Simulation summary

rock-salt zirconium mononitride (Fm-3m), dilute limit of Cu doping
functional: r2SCAN
remark: it replaces Zr
change of volume: -1.2 Å³ per solute atom